[HSE06 on r²SCAN geometries] low-density non-crystalline InGaZnO4 (mass density 5.53 g/cm³), O atom (bonded to 1 Ga and 2 Zn; 2.88 Å from the defect) at an O vacancy (charge 0; the missing O was bonded to 1 Ga and 2 Zn; nearest metals Zn at 1.7 Å, Ga at 1.9 Å, Zn at 2.5 Å, Zn at 3.3 Å and Ga at 3.8 Å) (remark: such values missed their lab check; a learned potential made the glass; it may ionize in a larger cell): ¹⁷O quadrupolar coupling constant C_Q = 4.81 MHz